1. 4H-SiC in P63mc, O on C's site, 4H polytype, charge +1, spin 1/2, on the hexagonal site of C, about Cs symmetry, nucleus: C with 4 Si at 1.88 to 1.89 Å, 4.59 Å from the atom with the most spin: PBEsol on HSE06 geometries isotropic HFCC for ¹³C 16.1 MHz, ¹³C anisotropic hyperfine parameter b (A∥ = a + 2b) 1.60 MHz, N↑ − N↓ in the atom's Voronoi cell 0.017 electrons
2. diamond cubic Si in Fd-3m, interstitial C, charge +1, spin 1/2, about C2v symmetry, nucleus: C with 3 Si at 1.77 to 1.85 Å, part of the defect and with the most spin: DD-PBE0 on HSE06 geometries isotropic HFCC for ¹³C 42.4 MHz, ¹³C anisotropic hyperfine parameter b (A∥ = a + 2b) 42.3 MHz, N↑ − N↓ in the atom's Voronoi cell 0.470 electrons
3. C in Fd3̄m, no. 227, V_C center, charge +1, spin 1/2, about C2v symmetry, nucleus: C with 3 C at 1.49 Å, 2.72 Å from the atom with the most spin, mean of 2 alike: PBEsol on HSE06 geometries isotropic HFCC for ¹³C -4.61 MHz, ¹³C anisotropic hyperfine parameter b (A∥ = a + 2b) -3.52 MHz, N↑ − N↓ in the atom's Voronoi cell -0.031 electrons